First-principles data

tetragonal gamma-lithium aluminum oxide, (001) surface plane, 6.3 Å thick film by HSE06@PBE → calculated lowest direct bandgap 5.483 eV
TiSe2, Sb substituting for Ti in a sheet, under +3% of biaxial strain in its plane, 14.3% Sb by GGA-PBEsol → density of states N(E) averaged over approximately E_F ± 0.4 eV 0.252 states/eV per atom
WPt2 in No. 71, Nb_W, 1-in-9 replacement by GGA-PBE → density of states N(E) averaged over approximately E_F ± 0.4 eV 0.514 states/eV per atom
BaZrO3 in Cmmm, In substituting for Zr, under +0.8% of biaxial strain in the (110) plane, 25% In by GGA-PBE (remark: doubtful) → total spin magnetic moment of the cell 0.431 μB, maximum local spin moment 0.034 μB